Formula; Symmetry; Functional; Remark; Result; experimental value
Zn2GeF6; P-31m; r2SCAN; has imaginary modes; "electronic permittivity 2.88; refractive index 1.70; birefringence 0.000; reflectance below the gap 0.067; electronic polarisability 10.6 Å³ per formula unit; highest polar longitudinal frequency 458 cm-1"; -
Sn(AsO4)F; Pnma; HSE06; -; "electronic permittivity 2.85; refractive index 1.69; birefringence 0.093; reflectance below the gap 0.065; electronic polarisability 8.86 Å³ per formula unit"; -
calcium hexafluoroarsenate; P-4m2; HSE06; -; "electronic permittivity 1.90; refractive index 1.38; birefringence 0.002; reflectance below the gap 0.025; electronic polarisability 11.4 Å³ per formula unit"; -
InSiS3; P-31m; HSE06; -; "electronic permittivity 5.98; refractive index 2.44; birefringence 0.462; reflectance below the gap 0.176; electronic polarisability 16.3 Å³ per formula unit"; -
MnGeN2; Pna21; HSE06; -; "electronic permittivity 5.56; refractive index 2.36; birefringence 0.030; reflectance below the gap 0.164; electronic polarisability 6.82 Å³ per formula unit"; -
NdCu3Fe4O12; Im-3; HSE06; -; "electronic permittivity 7.64; refractive index 2.76; birefringence 0.000; reflectance below the gap 0.220; electronic polarisability 33.3 Å³ per formula unit"; -
Ni2MgTeO6; P2_1/c; HSE06; -; "electronic permittivity 3.92; refractive index 1.98; birefringence 0.085; reflectance below the gap 0.108; electronic polarisability 12.3 Å³ per formula unit"; -
Fe3Cr2Si3O12; Cc; HSE06; -; "electronic permittivity 3.74; refractive index 1.93; birefringence 0.001; reflectance below the gap 0.101; electronic polarisability 22.7 Å³ per formula unit"; -
V2Y2O7; P-1; r2SCAN+U and HSE06; -; "electronic permittivity 4.41; ionic permittivity 8.45; refractive index 2.10; birefringence 0.521; reflectance below the gap 0.126; electronic polarisability 20.3 Å³ per formula unit"; -
GaY3S6; Cmc2_1; HSE06; -; "electronic permittivity 5.65; refractive index 2.38; birefringence 0.059; reflectance below the gap 0.166; electronic polarisability 33.3 Å³ per formula unit"; -
MgBaTe2; Pnma; r2SCAN and r2SCAN+rVV10; -; "electronic permittivity 6.18; ionic permittivity 13.1; refractive index 2.49; birefringence 0.080; reflectance below the gap 0.182; electronic polarisability 21.0 Å³ per formula unit"; -
KI; Fm-3m; HSE06; -; "electronic permittivity 2.76; refractive index 1.66; birefringence 0.000; reflectance below the gap 0.062; electronic polarisability 7.58 Å³ per formula unit"; electronic permittivity = 2.62 (square of refractive index), refractive index = 1.68 (single crystal, Tl-activated)
BaLaAgO3; P21/m; HSE06; -; "electronic permittivity 3.87; refractive index 1.97; birefringence 0.038; reflectance below the gap 0.106; electronic polarisability 14.3 Å³ per formula unit"; -
K2PdF6; P-3m1; HSE06; -; "electronic permittivity 2.38; refractive index 1.54; birefringence 0.047; reflectance below the gap 0.046; electronic polarisability 9.81 Å³ per formula unit"; -
ZrP2O6F2; P-3m1; r2SCAN and r2SCAN+rVV10; -; "electronic permittivity 2.72; ionic permittivity 4.53; refractive index 1.65; birefringence 0.144; reflectance below the gap 0.060; electronic polarisability 12.8 Å³ per formula unit"; -
In2Ba4Te2Se5; P4/mbm; HSE06; -; "electronic permittivity 6.14; refractive index 2.48; birefringence 0.139; reflectance below the gap 0.180; electronic polarisability 63.3 Å³ per formula unit"; -
Sr6CaHfB6O18; R-3; r2SCAN; -; "electronic permittivity 3.04; ionic permittivity 8.62; refractive index 1.74; birefringence 0.022; reflectance below the gap 0.073; electronic polarisability 39.2 Å³ per formula unit"; -
VGaSr2O6; Fm-3m; r2SCAN; -; "electronic permittivity 5.67; ionic permittivity 52.5; refractive index 2.38; birefringence 0.000; reflectance below the gap 0.167; electronic polarisability 16.5 Å³ per formula unit"; -
CrBeY3S7; P6_3; r2SCAN and HSE06; -; "electronic permittivity 6.57; ionic permittivity 8.35; refractive index 2.56; birefringence 0.094; reflectance below the gap 0.193; electronic polarisability 37.2 Å³ per formula unit"; -
WCrO4; Cmmm; HSE06; -; "electronic permittivity 5.94; refractive index 2.44; birefringence 0.117; reflectance below the gap 0.175; electronic polarisability 9.53 Å³ per formula unit"; -
VSrO3; I4/mcm; HSE06; -; "electronic permittivity 5.85; refractive index 2.42; birefringence 0.087; reflectance below the gap 0.172; electronic polarisability 8.48 Å³ per formula unit"; -
Li2SrSiO4; P3121; r2SCAN; -; "electronic permittivity 2.83; ionic permittivity 5.00; refractive index 1.68; birefringence 0.005; reflectance below the gap 0.065; electronic polarisability 8.15 Å³ per formula unit"; -
hexagonal chlorapatite Ca5P3O12Cl; -; r2SCAN; -; "electronic permittivity 2.88; ionic permittivity 8.62; refractive index 1.70; birefringence 0.007; reflectance below the gap 0.067; electronic polarisability 25.1 Å³ per formula unit"; "refractive index = 1.667 (chlorapatite, hexagonal, at 589 nm, in the basal plane); Ca5P3O12Cl (chlorapatite): size of the birefringence = 0.0009 (at 589 nm, synthetic)"
Cd3MgTe4; P-43m; r2SCAN and r2SCAN+rVV10; -; "electronic permittivity 6.69; ionic permittivity 2.79; refractive index 2.59; birefringence 0.000; reflectance below the gap 0.196; electronic polarisability 42.9 Å³ per formula unit"; -